Simulation summary

Task: estimate the HSE06 ΔSCF on r2SCAN+rVV10 geometries result for a surface Hf atom (bonded to 5 F and 2 O, and to N of the adsorbate; 1.1 Å below the adsorbate-free surface's top heavy atom) beside intact adsorbed Zr(NMe2)4 on fluorinated monoclinic HfO2(-111) with a surface F density of 18.3 × 10¹⁴ cm⁻² (coverage 0.76 per nm²) (remark: its lab check passed, but had no case like this; the surface is metastable, as it has a lower form; a bond of the surface opens; less sure for a transition metal in a compound).
Answer: Hf 4f7/2 core-level shift with respect to the substrate line 1.36 eV

Q: What does PBEsol ΔSCF on r2SCAN+rVV10 geometries give for a Hf atom (in a molecule with no bond to the surface; bonded to 2 Cl and 10 C) of intact adsorbed HfCp2Cl2 on (0001)-oriented β-Si3N4 with surface concentrations of 6.0 × 10¹⁴ NH2/cm² and 6.0 × 10¹⁴ NH/cm² (coverage 0.67 per nm²) (remark: not checked against measurements; less sure for a transition metal in a compound)?
A: The core-level Hf 4f7/2 binding-energy shift (relative to Hf bonded to 2 Cl and 10 C in gaseous HfCp2Cl2) is -1.16 eV.